DFT results

## orthorhombic Ge4 Sc3 (space group Cmcm), point defect V(Ge)^{0} (next to 3 Ge and 6 Sc), calculated in a cell of 42 atoms
r2SCAN+rVV10 results
density of electronic states g(E) within roughly 0.4 eV on either side of the Fermi level: 0.396 states/eV per atom

## trigonal Ba3 Ca1 O9 Rh2 (space group P-3m1)
r²SCAN results
density of electronic states g(E) within roughly 0.4 eV on either side of the Fermi level: 0.306 states/eV per atom
spin polarization P close to the Fermi level: -84.10 %
maximum atom-resolved spin moment: 0.985 Bohr magnetons

## Rh4Pd3PtO8 (space group R-3m)
PBEsol results
density of electronic states g(E) within roughly 0.4 eV on either side of the Fermi level: 0.256 states/eV per atom
mixing enthalpy with respect to R-3m RhPdO2 and R-3m RhPtO2: 0.803 meV/atom

## tetragonal Al4 Rh1 Ru3 (space group I4/mmm)
MVS results
density of electronic states g(E) within roughly 0.4 eV on either side of the Fermi level: 0.585 states/eV per atom

## TaMoS2Se2 (space group P3m1), I substituting for Se (site 1 of 4), 1 in 12
rVV10 results
density of electronic states g(E) within roughly 0.4 eV on either side of the Fermi level: 0.492 states/eV per atom

## monoclinic In4 S2 Se3 (space group C2/m), point defect Ge(In) (next to 3 S and 3 Se), site fraction 1/12
r²SCAN results
density of electronic states g(E) within roughly 0.4 eV on either side of the Fermi level: 0.216 states/eV per atom

## rhombohedral S1 Sb1 Ti2 (space group R3m)
HSE12 results
density of electronic states g(E) within roughly 0.4 eV on either side of the Fermi level: 0.447 states/eV per atom

## tetragonal As1 Cu1 F1 Pb1 (space group P4/nmm)
LDA results
density of electronic states g(E) within roughly 0.4 eV on either side of the Fermi level: 0.333 states/eV per atom

## Mn1 Nb2 S6, 2D slab
PBEsol results
density of electronic states g(E) within roughly 0.4 eV on either side of the Fermi level: 0.313 states/eV per atom
spin polarization P close to the Fermi level: -25.20 %
maximum atom-resolved spin moment: 2.717 Bohr magnetons

## trigonal Mo2 S5 Te3 V2 (space group P3m1), point defect Bi(Te) (site 1 of 3), site fraction 1/9
optB88-vdW results
density of electronic states g(E) within roughly 0.4 eV on either side of the Fermi level: 0.423 states/eV per atom
spin polarization P close to the Fermi level: -20.99 %
cell spin magnetic moment: 4.477 Bohr magnetons
maximum atom-resolved spin moment: 0.751 Bohr magnetons

## trigonal C1 Hf1 N2 Ti2 (space group P-3m1), point defect Zr(Hf), 12.5% Zr doping
r2SCAN+SOC results
density of electronic states g(E) within roughly 0.4 eV on either side of the Fermi level: 0.329 states/eV per atom

## orthorhombic Ge1 N1 Sc3 (space group Cmcm)
r²SCAN results
density of electronic states g(E) within roughly 0.4 eV on either side of the Fermi level: 0.622 states/eV per atom

## orthorhombic Ba1 Si6 (space group Cmcm), point defect In(Si) (site 2 of 3), site fraction 1/36
HISS+SOC results
density of electronic states g(E) within roughly 0.4 eV on either side of the Fermi level: 0.222 states/eV per atom

## rhombohedral N5 Ti2 V1 Zr2 (space group R-3m), point defect Na(Zr), site fraction 1/8
r²SCAN results
remark: doubtful: the cells may differ in a second way, such as a distortion that only some of them made, so their differences needn't come from the stated change
density of electronic states g(E) within roughly 0.4 eV on either side of the Fermi level: 0.417 states/eV per atom

## cubic Ir1 Zr3 (space group Pm-3n)
PBEsol results
density of electronic states g(E) within roughly 0.4 eV on either side of the Fermi level: 1.165 states/eV per atom
highest zone-center phonon frequency of the computed cell: 250.5 cm-1

## orthorhombic Co1 Hf1 Si1 (space group Pnma), point defect Bi(Co), site fraction 1/8
SOGGA11 results
density of electronic states g(E) within roughly 0.4 eV on either side of the Fermi level: 0.645 states/eV per atom

## rhombohedral As3 In5 N1 Sb1 (space group R3m), point defect Te(Sb), site fraction 1/4
r2SCAN+SOC results
density of electronic states g(E) within roughly 0.4 eV on either side of the Fermi level: 0.073 states/eV per atom

## orthorhombic As2 Nb1 Rh1 (space group Pnma)
PBEsol results
density of electronic states g(E) within roughly 0.4 eV on either side of the Fermi level: 0.458 states/eV per atom
Voigt–Reuss–Hill shear modulus: 91.96 GPa
Young's modulus E in the Hill approximation: 235.8 GPa
ν_VRH: 0.282
longitudinal sound velocity v_l (polycrystalline): 5.800 km s⁻¹
transverse acoustic velocity v_T in polycrystalline form: 3.196 km s⁻¹

## Ta3Rh (space group Pm-3n), neutral Ta-on-Rh antisite, 32-atom cell
MGGAC results
density of electronic states g(E) within roughly 0.4 eV on either side of the Fermi level: 0.611 states/eV per atom

## Y2RuAgC (space group P4/mmm), N substituting for C, 1 in 6
HSE06 results
density of electronic states g(E) within roughly 0.4 eV on either side of the Fermi level: 0.349 states/eV per atom

## tetragonal Ga1 Mg3 Y4 (space group P4/mmm)
r²SCAN results
density of electronic states g(E) within roughly 0.4 eV on either side of the Fermi level: 0.827 states/eV per atom

## tetragonal Al2 Ga1 Y1 (space group P4/mmm), point defect Zn(Al), site fraction 1/16
HSE06 results
density of electronic states g(E) within roughly 0.4 eV on either side of the Fermi level: 0.287 states/eV per atom

## rhombohedral C5 Hf2 Ta2 W1 (space group R-3m), vanadium-on-W substitution, site fraction 1/4
r²SCAN results
density of electronic states g(E) within roughly 0.4 eV on either side of the Fermi level: 0.278 states/eV per atom

## Au2AgZn (space group P4/mmm), neutral N interstitial, 32-atom cell
SG4 results
density of electronic states g(E) within roughly 0.4 eV on either side of the Fermi level: 0.247 states/eV per atom

## trigonal Mo1 Se2 Te2 V1 (space group P3m1), point defect Sc(V), site fraction 1/4
HSE06 results
density of electronic states g(E) within roughly 0.4 eV on either side of the Fermi level: 0.261 states/eV per atom
spin polarization P close to the Fermi level: 15.97 %
cell spin magnetic moment: 5.186 Bohr magnetons
maximum atom-resolved spin moment: 1.707 Bohr magnetons

## hexagonal Nb2 Sn3 Zr3 (space group P63/mcm), point defect V(Nb)^{0}, calculated in a cell of 32 atoms
r²SCAN results
density of electronic states g(E) within roughly 0.4 eV on either side of the Fermi level: 0.628 states/eV per atom

## YRhPdIn (space group F-43m), neutral In-on-Rh antisite, 32-atom cell
r²SCAN results
density of electronic states g(E) within roughly 0.4 eV on either side of the Fermi level: 0.529 states/eV per atom

## trigonal Co2 P2 Ti1 (space group P-3m1)
PBEsol results
density of electronic states g(E) within roughly 0.4 eV on either side of the Fermi level: 0.727 states/eV per atom

## orthorhombic Sb3 Sc2 Te1 Y2 (space group Cmmm)
LDA (VWN) results
density of electronic states g(E) within roughly 0.4 eV on either side of the Fermi level: 0.379 states/eV per atom

## Sr4IrS6 (space group R-3c)
PBEsol results
remark: doubtful: the average over energy may be far from the value at the Fermi level itself, and can even change the other way
density of electronic states g(E) within roughly 0.4 eV on either side of the Fermi level: 0.529 states/eV per atom

## orthorhombic Br1 Co1 O2 Sr1 (space group Cmcm), point defect Li(i)^{0}, calculated in a cell of 30 atoms
vdW-DF-cx results
density of electronic states g(E) within roughly 0.4 eV on either side of the Fermi level: 0.502 states/eV per atom
spin polarization P close to the Fermi level: -97.11 %
cell spin magnetic moment: 10.99 Bohr magnetons
maximum atom-resolved spin moment: 1.548 Bohr magnetons

## cubic Al1 Ta1 Ti1 W1 (space group F-43m)
optB88-vdW results
density of electronic states g(E) within roughly 0.4 eV on either side of the Fermi level: 0.674 states/eV per atom